Task: estimate the r2SCAN+rVV10//rev-vdW-DF2 result for the reaction cyclo[C(C(C)2)CHCHC(CH2)CHCH]* → cyclo[C(CC)CHCHC(CH2)CHCH]* + C* on Ru(0001) (remark: not checked against measurements).
Answer: reaction energy (each species adsorbed separately) -0.12 eV

Q: What does rev-vdW-DF2//r2SCAN+rVV10 give for the reaction C5H5* + H* → CpH (ligand's removal by adsorbed hydrogen; following CpH → C5H5* + H*) on adsorbate-free Mo(110) (periodic surface cell, 1.12 nm²) (remark: not checked against measurements)?
A: The reaction energy (to the separated products) is 3.22 eV, the reaction energy (to the adsorbed products, before desorption) is 0.76 eV and the desorption energy of the gaseous product is 2.46 eV.